Simulation summary

[r2SCAN on HSE06 geometries] zinc blende BN, Co replacing B (Co_B), charge 0, spin 1, about Cs symmetry, nucleus: B with 4 N at 1.55 to 1.58 Å, 2.59 Å from the atom with the most spin, mean of 2 alike: quadrupole coupling eQVzz/h of ¹¹B = -0.21 MHz, net spin on the atom (in its Voronoi cell) = 0.004 electrons